r2SCAN gives a (210) slab of Th4ZrAgIn2 [No. 140] an E_vac − EF of 3.62 eV.
r2SCAN gives K2NiSnSe4 [No. 140] a modulus of elasticity in shear of 13 GPa and a modulus of elasticity in tension of 34 GPa.
r2SCAN gives Ti3SiC [No. 63] a V/N of 13.5 Å3/atom.
r2SCAN predicts that a (011) slab of Na3CuGa4Si8O24 [No. 3] has an E_surf of 0.84 J m-2.
r2SCAN gives ErScNi [No. 6] a V/N of 20.4 Å3/atom.
r2SCAN predicts that a neutral Cu vacancy in Ca2Y2CuAu3Si4 [P-3m1] has a change in net spin moment caused by a single vacancy of 0.00 Bohr magnetons.
r2SCAN predicts that TaNiAs2 [No. 62] has a modulus of elasticity in shear of 84 GPa and a modulus of elasticity in tension of 216 GPa.
r2SCAN gives CaHgO2 [R-3m] a magnetic moment per atom of 0.00 μ_B/atom.
r2SCAN gives a (112) slab of Ni3Pd4 [No. 12] an E_vac − EF of 4.79 eV.
r²SCAN+rVV10 predicts that NaMg2AlTe4 [No. 7] has a magnetic moment per atom of 0.00 μ_B/atom.
PBEsol gives BeV2O6 [I41/acd] a V/N of 16.4 Å3/atom.
QSGW with the vertex gives pyrite-type CdSe2 [Pa-3] a fundamental gap from vertex-corrected quasiparticle self-consistent GW of 1.75 eV and a minimum direct band gap from QSGW with vertex corrections of 1.97 eV.
r²SCAN+rVV10 predicts that LiTa4Se8 [No. 194] has a V/N of 21.2 Å3/atom.
r2SCAN gives copper dissolved at low concentration in TiNbC2 [No. 166] a Cu solution enthalpy of 2.68 eV, a Cu solution enthalpy at saturation of 2.68 eV, a misfit volume of Cu of 8.4 Å³ and an enthalpy of solution at saturation relative to that from the pure element of 0.00 eV.
r2SCAN predicts that La2Sc2O [No. 123] has a modulus of elasticity in shear of 45 GPa and a modulus of elasticity in tension of 109 GPa.
HSE06 gives 21R-SiC [R3m] a calculated smallest direct band-gap energy Eg,dir of 3.95 eV. When SiC (cubic, F-43m) is measured, the smallest direct gap is 6.0 eV (300 K).
r²SCAN+rVV10 gives AgInTe2 [P-4m2] (face: (0 0 1)) a (001) surface energy (lowest-energy termination) of 0.31 J m-2.
r2SCAN predicts that Co2Fe2O3N [No. 35] has a ρ_calc of 5.31 g/cm3, a ΔE vs. competing phases of 140 meV per atom and an E_coh of 4.93 eV/atom.
HSE06 gives trimanganese bis(orthophosphate) [No. 14] a calculated E_gap of 4.69 eV.
revTPSS gives trinickel boride [No. 62] a ρ_calc of 8.57 g/cm3 and a DOS at the Fermi level of 0.68 per eV per atom. In the lab, it shows a density of 8.2 g/cm³ (orthorhombic, theoretical density).
r2SCAN predicts that TiCu6Ga6 [No. 71] has a magnetic moment per atom of 0.00 μ_B/atom.
r²SCAN+D4 gives PtGaGeSe6 [No. 8] an enthalpy of formation of -0.34 eV/atom.
the study of a defect (r²SCAN+rVV10, against HSE06's band edges) predicts that phosphorus incorporated on the sulfur sublattice in arsenic sesquisulfide [No. 227] has a mid-gap defect formation energy in the most favourable chemical-potential limit of 2.33 eV.
r2SCAN gives a (110) slab of CaCu5Al7 [No. 44] an E_surf of 1.38 J m-2.